We ran DFT-r2SCAN on Y2Pt3Si (space group R-3m) and found that its compression modulus is 165 GPa.